DFT results

Within LAK with a full core hole on r2SCAN geometries, an O atom (neighbours Ga at 1.86 Å (which has 4 O), In at 2.15 Å (6 O), In at 2.35 Å (6 O), In at 2.45 Å (6 O)) in amorphous InGaZnO4 generated with a cooling rate of 270 K/ps (quenched, defect-free, sample ID 1, 1 eV broadening applied, energy calibrant: measured ZnO peak) (remark: not checked against measurements; a learned potential made the glass) is found to have a cross section at the 1st of 5 maxima in the O K-edge NEXAFS spectrum of 1.28 Mb, an absolute height of the 2nd of 5 peaks in the oxygen K-edge absorption spectrum of 0.73 Mb, an absolute height of the 3rd of 5 oxygen K-edge absorption peaks of 0.62 Mb, a σ_abs at the 4th of 5 O K-edge maxima of 0.43 Mb and a σ_abs at the 5th of 5 O K-edge maxima of 0.43 Mb.